Formula & Space group & Theory & States at the Fermi level [per eV per atom] \\
\hline
Zr5Sn2Si2 & Cmce & DFT-r2SCAN & 0.59 \\
Sr3Ta5O15 & P4/mbm & DFT-r2SCAN & 0.11 \\
SrNi2Rh & Pmmn & DFT-r2SCAN & 0.98 \\
GdCu2Ge2 & I4/mmm & DFT-r2SCAN & 0.23 \\
Fe3Co8Ga5 & R-3m & DFT-r2SCAN & 0.31 \\
La2YbNiPt2Pb3 & Amm2 & DFT-r2SCAN & 0.78 \\
Ba2Sr4Ca5 & C2/m & DFT-r2SCAN & 0.89 \\
Sr2NiRh3Ga4 & P-4m2 & DFT-r2SCAN & 0.40 \\
IrAl2 & Cmcm & DFT-r2SCAN & 0.17 \\
CaPtAl2Si & I4mm & DFT-r2SCAN & 0.26 \\
melilite-type Eu2P3N7 & - & DFT-r2SCAN & 0.14 \\
YAu2In2 & Pmmn & DFT-r2SCAN & 0.24 \\
BaYZn2Ge2 & P-3m1 & DFT-r2SCAN & 0.61 \\
Y10FeAl3 & P6_3/mmc & DFT-r2SCAN & 0.74 \\
CaMg9Pd3 & C2/m & DFT-r2SCAN & 0.40 \\
Sc5Mg2Ni2Pd & P4/mbm & DFT-r2SCAN & 0.64 \\
Ti4RhIr & P4/mmm & DFT-r2SCAN & 0.38 \\
MnAg5Au6 & Immm & DFT-r2SCAN & 0.30 \\
Yb2RuB6 & Pbam & DFT-r2SCAN & 0.77 \\
LaIr2B2C & I4/mmm & DFT-r2SCAN & 0.37 \\
Y2NiSn & P2_1/m & DFT-r2SCAN & 0.36 \\
La4IrAsTe2 & P2/m & r²SCAN+rVV10 & 0.57 \\
CoRhIr2 & I4/mmm & DFT-r2SCAN & 0.68 \\
CaGa3Ge & Cm & DFT-r2SCAN & 0.23 \\